At the r²SCAN+rVV10 level, P63mc CdS(10-10) on P4/nmm LaOBr(001) shows a work of separation of 0.278 J/m², a shortest distance across of 3.44 Å and an interface dipole of 0.0336 eV.
According to r²SCAN+rVV10, a Pt(100) (Fm-3m)/AlAs(100) (F-43m) stack, fit 2 (remark: this method failed a lab check: work of separation) has a work of separation of 3.99 J/m².
At the r²SCAN+rVV10 level, a CoCr2O4(111) (Fd-3m)/Li2O(111) (Fm-3m) stack shows a work of separation of 0.568 J/m², a shortest distance across of 1.89 Å and an interface dipole of 2.18 eV.
According to r²SCAN+rVV10, an Ag(100) (Fm-3m)/ZnTe(100) (F-43m) stack (remark: this method failed a lab check: work of separation) has a work of separation of 0.915 J/m².